formula & space group & functional & relative total energy ΔE in the α-NaFeO2 structure [meV atom⁻¹] \\
\hline
CuGeTe2 & I-42d & r²SCAN & -3 \\